(100)-oriented tetragonal Sr2NiWO6 surface, top layer O, then O, from the bulk band edges
functional: r2SCAN+U
electron affinity: 2.98 eV